Simulation summary

W4La2SiGe3C2 (No. 107), +1.6% uniaxial strain along [110], other dimensions held / r2SCAN / lowest optical phonon at the zone centre (negative if imaginary) 35.28 cm⁻¹